Formula & Space group & System & Method & Result \\
\hline
HfAuAl & F-43m & +0.5% biaxial strain in the (001) plane & LDA & energy relative to the unstrained cell 0.632 meV/atom; mean in-plane stress, positive in tension 1.044 GPa \\
Cd2Au2La & I4/mmm, No. 139 & - & PBEsol & volume 22.7 Å³/atom \\
MnCr3Ta2 & R-3m, No. 166 & - & MACE-MPA-0 (machine-learned potential) & elastic constant C44 62.62 GPa; Poisson's ratio (Hill average) 0.362; longitudinal speed of sound in a polycrystal 5.343 km/s; transverse speed of sound in a polycrystal 2.486 km/s; elastic Debye temperature 348.7 K \\
TaAl3O7 & C2221, No. 20 & - & PBEsol & lowest optical phonon at the zone centre (negative if imaginary) -265.5 cm⁻¹; mean electronic relative permittivity 4.381; long-wavelength refractive index (mean over directions) 2.093 \\